| formula | symmetry | method | result |
|---|---|---|---|
| tetragonal MgTaNb | #129 | r2SCAN meta-GGA | largest atom-resolved magnetic moment 0.57 μ_B; net magnetization 0.00 T; absolute spin polarisation at the Fermi level 0.0 %; energy gain of the FM state over the most stable alternative spin configuration -3 meV per magnetic atom |
| triclinic LiMg₃Mn₂Te₆ | #1 | r2SCAN meta-GGA | largest atom-resolved magnetic moment 4.29 μ_B; net magnetization 0.27 T; absolute spin polarisation at the Fermi level 100 %; energy gain of the FM state over the most stable alternative spin configuration 31 meV per magnetic atom |
| Cs3NiO2 | P42/mnm | DFT (PBE) | largest atom-resolved magnetic moment 0.73 μ_B; net magnetization 0.07 T; absolute spin polarisation at the Fermi level 100 %; energy gain of the FM state over the most stable alternative spin configuration 3 meV per magnetic atom |
| orthorhombic Mn₂(CO₃)(SeO₃) | #26 | r2SCAN+U | largest atom-resolved magnetic moment 4.25 μ_B; net magnetization 0.00 T; energy gain of the FM state over the most stable alternative spin configuration -17 meV per magnetic atom |